DFT results

Formula	Symmetry	System	Method	Result
GeSi4C	P3m1	-	DFT-PBEsol	DOS within ~0.2 eV of E_F 0.144 states/eV per atom
Ni4AuCuSn2	R-3m	+4.5% biaxial strain in the (0001) plane	DFT (LDA)	DOS within ~0.2 eV of E_F 0.557 states/eV per atom
Hg3Sb2	Pn-3m	-	DFT-r2SCAN	DOS within ~0.2 eV of E_F 0.383 states/eV per atom
TaCrMo2N4	P-6m2	-2.25% uniaxial strain along [11-20]	DFT-PBEsol	DOS within ~0.2 eV of E_F 0.450 states/eV per atom; strain energy per atom 8.267 meV atom⁻¹; uniaxial stress σ (positive in tension) -12.66 GPa
HfCo2Cu	P3m1	-	DFT-PBEsol	DOS within ~0.2 eV of E_F 0.917 states/eV per atom; Fermi velocity averaged over the Fermi surface 2.723 10⁵ m/s; electron spin polarization in an energy window around E_F -43.55 %; largest single-site spin moment (m_max) 1.704 μB
ordered Nb0.5Ta0.5C	R-3m	cell parameters taken from HfTaC2	DFT-PBEsol	DOS within ~0.2 eV of E_F 0.353 states/eV per atom; Fermi velocity averaged over the Fermi surface 7.188 10⁵ m/s
Sn	Ia-3	-	WC	DOS within ~0.2 eV of E_F 0.302 states/eV per atom
Ag2PbHfO4	P-3m1	-	DFT-PBEsol	DOS within ~0.2 eV of E_F 0.402 states/eV per atom
B2NSb	R3m	-	DFT (LDA)	DOS within ~0.2 eV of E_F 0.190 states/eV per atom; Fermi velocity averaged over the Fermi surface 4.607 10⁵ m/s
TaWS2Se2	P3m1	at 1.5 gigapascals	vdW-DF-C09	DOS within ~0.2 eV of E_F 0.432 states/eV per atom
SiWSe5	I4mm	-	DFT-PBEsol	DOS within ~0.2 eV of E_F 0.399 states/eV per atom
In2SSeTe	R3m	cell parameters taken from Sb2SSeTe	optB88-vdW	DOS within ~0.2 eV of E_F 0.259 states/eV per atom